## BiInPd2Hf2 [I-42d]
r²SCAN + SOC results
remark: The undoped crystal's own electrons and holes change the coefficient by 10 μV/K or more up to 10¹⁹ per cm³ at 600 K and up to 10²⁰ at 900 K, and the second set's often at heavier doping and lower temperature too. Those values, of which some even have their sign reversed, hang on the gap, and on giving electrons and holes the same relaxation time. HSE06 gives these bands a gap of 0.46 eV
undoped conductivity over relaxation time (300 K): 0.0024 ×10¹⁸ per Ω m s
undoped conductivity over relaxation time (600 K): 0.29 ×10¹⁸ per Ω m s
undoped conductivity over relaxation time (900 K): 1.8 ×10¹⁸ per Ω m s

## tantalum oxytrifluoride (TaOF3) [Cmcm], at 600 K
r²SCAN+rVV10 results
lattice thermal conductivity: 3.1 W/(m K)
isotopically pure lattice thermal conductivity: 3.1 W/(m K)
lattice thermal conductivity in 100 nm grains: 3.0 W/(m K)
lattice thermal diffusivity: 1.0 mm²/s
isochoric heat capacity: 3.02 MJ/(m³ K)
heat capacity weighted anharmonic linewidth percent of frequency: 7.6